Compound & System & Functional & Remark & Result \\
\hline
rearranged form of amorphous SiO2 with OH & recoil ejection of OH from the surface, surface-normal impulse toward the vacuum on all of OH, linked to the slab by 1 O–Si bond, its O located 0.31 Å below the uppermost atom, 1.45 nm² cell at 0 K & HSE06 on r2SCAN geometries & not checked against measurements; a learned potential made the glass & E$_{removal}$ (neutral OH to infinite separation, unrelaxed) 6.01 eV \\
Si(111) with one Si-H bond per outermost atom, of which 7.8 per nm² are converted to Si-F & recoil ejection of SiF from the surface, SiF group with 3 Si–Si bonds to the solid and its Si at 1.61 Å below the outermost atom, launched as a whole along the outward normal, 1.15 nm² surface cell, T = 0 K & HSE06 on r2SCAN geometries & the same calculation in r2SCAN missed its lab check on differences between elements' cohesive energies & E$_{removal}$ (neutral SiF to infinite separation, unrelaxed) 6.21 eV \\
bare β-Si3N4(10-10) & recoil ejection of N from the surface, topmost N, bonded to 2 Si atoms of the slab, initial velocity along the outward normal, 1.32 nm² supercell, T = 0 K & HSE06 on r2SCAN geometries & not checked against measurements & energy to remove a neutral N atom to infinity without relaxation 7.94 eV \\
H-terminated Si$_{0.5}$Ge$_{0.5}$(100)-(2×1) (one H per dimer atom) after addition of 2.4 HF per nm² & recoil ejection of GeH2 from the surface, kick along the outward normal to the group GeH2 as a whole, which has 1 Ge-Si and 1 Ge-Ge bonds to the surface and whose Ge lies 2.98 Å below the highest atom, 1.22 nm² cell at 0 K & r2SCAN+rVV10 on r2SCAN geometries & not checked against measurements & E$_{removal}$ (neutral GeH$_{2}$ to infinite separation, unrelaxed) 4.61 eV \\
initially bare monoclinic HfO2(-111), then modified (O replaced by 2 Br: 3.1 per nm²) & recoil ejection of Br from the surface, Br knocked outward at 0° to the surface normal, no atom higher, 1 Br-Hf bond to the substrate, 1.31 nm² supercell at 0 K & r2SCAN+rVV10 on r2SCAN geometries & not checked against measurements & energy to remove a neutral Br atom to infinity without relaxation 5.09 eV \\
bare α-Al2O3(0001) & recoil ejection of O from the surface, 1.37 nm² slab at 0 K, O launched along the outward normal from 0.14 Å below the top atom, 3 bonds to substrate Al & PBEsol on r2SCAN geometries & not checked against measurements & energy to remove a neutral O atom to infinity without relaxation 9.47 eV \\
bare GaN(10-10) & recoil ejection of N from the surface, kick 50° from the outward normal at a random open azimuth to the N atom, which has 3 N-Ga bonds to the surface and is outermost, 0.99 nm² cell at 0 K & RPBE on r2SCAN geometries & not checked against measurements & energy to remove a neutral N atom to infinity without relaxation 6.42 eV \\
initially clean Cu(111) surface with F at a coverage of 4.6 × 10¹⁴ cm⁻² & recoil ejection of CuF from the surface, kick along the outward normal to the group CuF as a whole with ligands that it shared with its neighbours, which has 9 Cu-Cu and 2 F-Cu bonds to the surface and whose Cu lies 1.45 Å below the highest atom, 0.66 nm² cell at 0 K & r2SCAN+rVV10 on r2SCAN geometries & the same calculation in r2SCAN missed its lab check on differences between elements' cohesive energies & E$_{removal}$ (neutral CuF to infinite separation, unrelaxed) 5.56 eV \\
monolayer of MoS2, then modified (S replaced by O: 2.9 per nm²) & recoil ejection of MoO from the surface, kick along the outward normal to the group MoO as a whole with ligands that it shared with its neighbours, which has 4 Mo-S, 1 Mo-O and 2 O-Mo bonds to the surface and whose Mo lies 1.66 Å below the highest atom, 1.40 nm² cell at 0 K & RPBE on r2SCAN geometries & not checked against measurements & E$_{removal}$ (neutral MoO to infinite separation, unrelaxed) 13.92 eV \\
hydrogen-terminated germanium (110) surface with one H on each topmost atom & recoil ejection of GeH from the surface, GeH group with 3 Ge–Ge bonds to the solid and its Ge at 1.26 Å below the outermost atom, launched as a whole along the outward normal, 1.36 nm² surface cell, T = 0 K & r2SCAN+rVV10 on r2SCAN geometries & the same calculation in r2SCAN missed its lab check on differences between elements' cohesive energies & E$_{removal}$ (neutral GeH to infinite separation, unrelaxed) 6.26 eV \\